With DFT-PBE, we obtain for AlB2-type ZrB2 (P6/mmm) a density of states within about 0.2 eV of the Fermi level of 0.104 states/eV per atom, a Drude plasma energy (mean over directions) of 4.355 eV, a Drude plasma energy (in the basal plane) of 4.423 eV, a Drude plasma energy (along c) of 4.216 eV, a resistivity times mean free path, ρλ (mean over directions) of 23.49 10⁻¹⁶ Ω m² and a resistivity times mean free path, ρλ (in the basal plane) of 22.69 10⁻¹⁶ Ω m². Calculations on rock-salt ZrN (Fm-3m) (-2.25% (001) biaxial strain) with WC yield a density of states within about 0.2 eV of the Fermi level of 0.311 states/eV per atom, a mean Fermi velocity of 10.63 10⁵ m/s, an energy relative to the unstrained cell of 26.01 meV/atom and a mean in-plane stress, positive in tension of -16.76 GPa. With DFT (LDA), we obtain for tetragonal CaRu2P2 (I4/mmm) a density of states within about 0.2 eV of the Fermi level of 0.282 states/eV per atom. Calculations on WMoGe2Si2 (P4mm) with DFT (LDA) yield a density of states within about 0.2 eV of the Fermi level of 0.147 states/eV per atom. With DFT (LDA), we obtain for shandite-type Ni3Sn2S2 a density of states within about 0.2 eV of the Fermi level of 0.512 states/eV per atom. With DFT-PBEsol, we obtain for TiMoCo6 (P-6m2) a density of states within about 0.2 eV of the Fermi level of 0.926 states/eV per atom, a shear modulus (Hill average) of 141.3 GPa, a Young's modulus (Hill average) of 360.7 GPa, an elastic constant C11 of 464.9 GPa, an elastic constant C12 of 185.5 GPa and an elastic constant C13 of 148.8 GPa. Calculations on cubic CdAg (Pm-3m) with LAK yield a density of states within about 0.2 eV of the Fermi level of 0.266 states/eV per atom, a mean Fermi velocity of 14.69 10⁵ m/s, a shear modulus (Hill average) of 16.50 GPa, a Young's modulus (Hill average) of 45.37 GPa, an elastic constant C11 of 64.73 GPa and an elastic constant C12 of 58.08 GPa. With PBE+D3(BJ), we obtain for CaGe2 (I4/mmm) a density of states within about 0.2 eV of the Fermi level of 0.491 states/eV per atom and a mean Fermi velocity of 5.901 10⁵ m/s. Calculations on C15 ZrV2 (same cell size and shape as ZrMo2) with DFT-PBE yield a density of states within about 0.2 eV of the Fermi level of 2.674 states/eV per atom. With DFT-r2SCAN, we obtain for tetragonal ZrNi2Si2 (I4/mmm) a density of states within about 0.2 eV of the Fermi level of 0.544 states/eV per atom. With vdW-DF-cx, we obtain for tetragonal LaC2 a density of states within about 0.2 eV of the Fermi level of 0.335 states/eV per atom and a mean Fermi velocity of 7.335 10⁵ m/s. Calculations on hcp Mg ((10-10) biaxial strain, ε_∥ = +4.5%, ε_⊥ = 0) with DFT-PBEsol yield a density of states within about 0.2 eV of the Fermi level of 0.446 states/eV per atom, a Drude plasma energy (mean over directions) of 7.842 eV, a resistivity times mean free path, ρλ (mean over directions) of 9.530 10⁻¹⁶ Ω m² and a mean in-plane stress, positive in tension of 2.897 GPa.